Calculated properties

Formula & Symmetry & Functional & Remark & Result \\
\hline
monoclinic LiAlH$_4$ & P2$_1$/c, No. 14 & r²SCAN & - & reaction energy for H$_2$ evolution 0.23 eV per molecule; mass of H$_2$ liberated in step 1 per unit mass of starting material 5.31 % \\
NaCoH4 & P4/mmm & r²SCAN & the crystal is unstable & reaction energy for H$_2$ evolution -0.91 eV per molecule \\
cubic Y$_3$ZrH$_8$ & Pm$\bar{3}$m, No. 221 & r²SCAN & - & reaction energy for H$_2$ evolution 1.84 eV per molecule; mass of H$_2$ liberated in step 1 per unit mass of starting material 0.28 % \\
ThY$_{3}$H$_{6}$ & R-3m, no. 166 & r2SCANh & the crystal is unstable & reaction energy for H$_2$ evolution 2.33 eV per molecule \\
tetragonal Sr$_5$CaRu$_3$H$_{18}$ & I$\bar{4}$m2, No. 119 & r²SCAN & - & reaction energy for H$_2$ evolution 2.08 eV per molecule; mass of H$_2$ liberated in step 1 per unit mass of starting material 1.89 % \\
beta-KSiH3 & Pnma & r²SCAN & the crystal is unstable & reaction energy for H$_2$ evolution 0.34 eV per molecule \\
Mg2FeH6 & Fm-3m & r²SCAN & - & reaction energy for H$_2$ evolution 0.96 eV per molecule; mass of H$_2$ liberated in step 1 per unit mass of starting material 5.47 % \\
CaYH4 & P4/mmm & r²SCAN & the crystal is unstable & reaction energy for H$_2$ evolution 1.82 eV per molecule \\
orthorhombic MgBeH$_4$ & Cmcm, No. 63 & r2SCANh & the crystal is unstable & reaction energy for H$_2$ evolution 0.21 eV per molecule \\
Li18Rh4Be3H15 & I4mm & r²SCAN & the crystal is unstable & reaction energy for H$_2$ evolution 1.73 eV per molecule \\
tetragonal LaYH$_4$ & I4$_1$/amd, No. 141 & r²SCAN & the crystal is unstable & reaction energy for H$_2$ evolution 2.10 eV per molecule \\
cubic Ca$_2$RuH$_6$ & Fm$\bar{3}$m, No. 225 & r²SCAN & - & reaction energy for H$_2$ evolution 2.14 eV per molecule; mass of H$_2$ liberated in step 1 per unit mass of starting material 3.23 % \\
tetragonal Li$_4$RhH$_4$ & I4/m, No. 87 & r²SCAN & - & reaction energy for H$_2$ evolution 1.73 eV per molecule; mass of H$_2$ liberated in step 1 per unit mass of starting material 1.12 % \\
alpha-KAlH$_4$ & - & r²SCAN & - & reaction energy for H$_2$ evolution 0.50 eV per molecule; mass of H$_2$ liberated in step 1 per unit mass of starting material 2.16 % \\
tetragonal MgNiH$_4$ & I4/mcm, No. 140 & r²SCAN & the crystal is unstable & reaction energy for H$_2$ evolution -2.99 eV per molecule \\
orthorhombic PrY$_2$H$_6$ & Immm, No. 71 & r2SCANh & the crystal is unstable & reaction energy for H$_2$ evolution 2.16 eV per molecule \\